DFT results

We ran SevenNet-l3i5 (machine-learned potential) on InGa$_{2}$AlP$_{4}$ in C2, monoclinic and found that its In$_{3}$AlP$_{4}$–Ga$_{3}$AlP$_{4}$ mixing energy (I$\bar{4}$2m endmembers as reference) is 4.675 meV per atom.